DFT results

Within PW91, the (110) facet of TiCrH in Amm2, no. 38 (8.7 Å thick layer) (remark: doubtful) is found to have a density of states within about 0.2 eV of the Fermi level of 0.855 states/eV per atom. The (100) facet of SrCu$_2$Sb$_2$ in P4/nmm, no. 129 (11.3 Å thick layer) was studied in DFT (PBEsol), where its density of states within about 0.2 eV of the Fermi level equals 0.299 states/eV per atom. The (100) facet of ordered Hf$_{0.5}$Zr$_{0.5}$C in P4/nmm, no. 129 (8.2 Å thick layer) was studied in DFT (PBEsol), where its density of states within about 0.2 eV of the Fermi level equals 0.418 states/eV per atom. The (11$\bar{2}$0) facet of ordered Ta$_{0.5}$Nb$_{0.5}$C in P$\bar{6}$m2, no. 187 (9.1 Å thick layer) was studied in DFT (PBE), where its density of states within about 0.2 eV of the Fermi level equals 0.560 states/eV per atom. The (11$\bar{2}$0) facet of Ge$_2$SbAuTe$_5$ in P3m1, no. 156 (8.5 Å thick layer) was studied in DFT (PBE), where its density of states within about 0.2 eV of the Fermi level equals 0.420 states/eV per atom. The (001) facet of S phase (MgCuAl$_2$) (3.6 Å thick layer) was studied in r2SCAN meta-GGA, where its density of states within about 0.2 eV of the Fermi level equals 0.760 states/eV per atom. The (110) facet of ordered Sn$_{0.75}$Si$_{0.25}$ in I$\bar{4}$2d, no. 122 (8.4 Å thick layer) was studied in DFT (PBEsol), where its density of states within about 0.2 eV of the Fermi level equals 0.427 states/eV per atom. Within DFT (PBEsol), the (100) surface of W2Mo3 in C2/m (19.2 Å film) is found to have a density of states within about 0.2 eV of the Fermi level of 0.683 states/eV per atom.